monoclinic HfO2, interstitial Ta, net spin moment: 1 μB for charge 0, 0 μB for charge -1 | HISS | mass-weighted displacement ΔQ between the charge states (0/-1): 2.05 amu^½ Å | largest displacement of an atom between the charge states (0/-1): 0.10 Å